gaseous Mo(CO)5(SMe2)⁺, doublet, cation of: pentacarbonyl(dimethyl sulfide)molybdenum | ωB97X-D3(BJ) | largest carbon–molybdenum–sulfur bond angle: 180 deg